Bi at the fcc Cu Σ19(331)[1-10] symmetric tilt grain boundary, 1 solute atom per 1.11 nm²
functional: r²SCAN
remark: not checked against measurements
E_seg^FS (substitutional site in bulk Cu → most stable site on either fracture surface, negative = bound): -3.18 eV